First-principles data

According to r2SCAN+rVV10, the reaction S-S + H2O → S-OH + H-S of one molecule with one S-S bond in amorphous GeS2 (at one 2.02 Å bond picked as typical, with the attacked S bonded to 1 S and 1 Ge, and the leaving S to 1 S and 1 Ge at an angle of 105° to the bond) (remark: barely checked against measurements; a learned potential made the glass; probably about 0.2 eV too low, to judge by coupled cluster on molecules; the highest of 2 saddles) has an energy of the transition state with respect to the separated reactants (free molecule and glass) of 2.36 eV and an Ea (from the molecule's lowest state next to the bond) of 2.73 eV.

At the r2SCAN+rVV10 level, the reaction Zr-O + HBr → Zr-Br + H-O of one molecule with one Zr-O bond in amorphous-phase ZrO₂ (for cleavage of one 1.96 Å bond selected for a low transition-state energy, where the attacked Zr has 6 O neighbors and the departing O has 2 Zr neighbors, with an Zr–O–Zr angle of 146°) (remark: barely checked against measurements; a learned potential made the glass; other bonds change too; probably about 0.2 eV too low, to judge by coupled cluster on molecules; the search is unsure in glasses with a metal) shows an energy of the transition state with respect to the separated reactants (free molecule and glass) of 1.22 eV.